the gas-phase dissociation Ti(tBu)Cl3⁻ → Ti(tBu)Cl2 + Cl⁻ was studied in ωB97M-V//ωB97X-D3(BJ) (remark: not checked against measurements), where its energy of dissociation at 0 K equals 2.94 eV. Within transition-state theory on HSE06//r2SCAN+rVV10 with r2SCAN+rVV10's prefactor, an individual germanium atom on otherwise adsorbate-free silicon (100) with rows of buckled dimers forming a p(2×2) structure (remark: the same calculation in r2SCAN+rVV10 missed its lab check on barriers; probably depends on the cell's size; assumes that the spin changes freely along the path) is found to have a jump rate per path along the easiest diffusion direction at 25 °C of 250 s⁻¹, a jump rate per path along the easiest diffusion direction at 100 °C of 28000 s⁻¹, a jump rate per path along the easiest diffusion direction at 250 °C of 6e+06 s⁻¹ and a jump rate per path along the easiest diffusion direction at 400 °C of 1.2e+08 s⁻¹. Within ωB97M-V//ωB97X-D3(BJ), the gas-phase dissociation Si(OH)3(OMe)⁺ → Si(OH)3⁺ + OCH3 (remark: not checked against measurements) is found to have an energy of dissociation at 0 K of 2.01 eV. Within r2SCAN ΔSCF, Hf on Y's site in cubic Y2O3 (Ia-3) (charge +1, on the Y site with 6 O at 2.25 to 2.33 Å, atom: O with 1 Hf at 2.09 Å and 3 Y at 2.32 to 2.39 Å, 2.1 Å from the defect) (remark: such values missed their lab check) is found to have an O 1s core-level shift relative to the perfect crystal of 0.62 eV, an O 1s initial-state CLS vs. defect-free bulk of 0.64 eV and a screening contribution to the O 1s binding-energy shift with respect to the pristine crystal of -0.02 eV. Within DFT (r2SCAN), interstitial H in Ti (P63/mmc) (under 1 bar of H2, if no compound forms) (remark: beyond the dilute limit, so only a formal value) is found to have a common logarithm of the equilibrium H-to-host atom ratio in solid solution at 100 °C of 3.8, a common logarithm of the equilibrium H-to-host atom ratio in solid solution at 400 °C of 0.6 and a common logarithm of the equilibrium H-to-host atom ratio in solid solution at 800 °C of -0.8. Within r2SCAN+rVV10, an unsupported 5-cation-layer ZrO2 (101) slab cleaved from the tetragonal P42/nmc phase (indices referred to a 3.6 × 3.6 × 5.2 Å cell, in-plane lattice parameters optimized, as-cut areas used, clean surfaces) (remark: not checked against measurements) is found to have a cation interlayer distance d_1,2, counted from the surface and averaged over the two sides of the slab of 3.006 angstrom and a cation interlayer distance d_2,3, counted from the surface and averaged over the two sides of the slab of 3.069 angstrom. Within HSE06//r2SCAN+rVV10, fluorinated rutile SnO2(110) with 4.7 terminal F/nm² and 4.7 bridging F/nm², plus 4.7 adsorbed HF/nm² (1.29 nm² supercell) (remark: a rebuilt layer, which a real surface needn't reach; sensitive to the slab's thickness) is found to have a highest occupied energy level in the top half of the slab with respect to vacuum of -10.42 eV and a LUMO energy of the top half of the slab with respect to the vacuum level of -7.29 eV. Within DD-RSH-CAM, K replacing Zn in B4 ZnO (remark: a lower state may be missing; this method missed its lab check on levels) is found to have a luminescence band width at room temperature for capture of an electron by the defect with charge 0 of 0.61 eV. gaseous SnEt2Cl (name: chlorodiethyltin) was studied in ωB97M-V//ωB97X-D3(BJ), where its change in cation energy upon geometry optimization from the neutral structure equals -0.95 eV and its energy change of the anion on relaxation from the neutral geometry equals -0.61 eV. Within PBEsol on HSE06 geometries, C on N's site next to Ge on Si's site in beta-Si3N4 (P63/m) (charge 0, spin 1/2, on the N site with 3 Si at a mean 1.73 Å, about Cs symmetry, nucleus: Si with 4 N at 1.72 to 1.75 Å, 3.45 Å from the atom with the most spin, mean of 2 alike) is found to have an integrated spin magnetization in the atom's Voronoi volume of 0.001 electrons. A N_i center in monoclinic HfO2 (P2_1/c, #14) was studied in hybrid DFT (HSE06) (remark: a lower state may be missing; the guest may have taken a host atom's site; a further charge may be stable; this method missed its lab check), where its lowest stable defect charge state equals -3 e. Within rev-vdW-DF2, RhCl3* on Al/Rh-terminated RhAl(110) (remark: this method missed its lab check; some starts fell apart, so it may be short-lived) is found to have a surface binding energy of the adsorbate, E_b (negative if bound) of -4.64 eV and a formation energy referenced to solid Rh and gas-phase HCl and H2 of -1.98 eV.